MgBeSe2 (I-42d)
functional: HSE06 hybrid DFT
computed minimum direct band gap: 3.683 eV

ScZr3N4 (Pm-3m)
functional: HSE06 hybrid DFT
average volume per atom: 12 Å³ per atom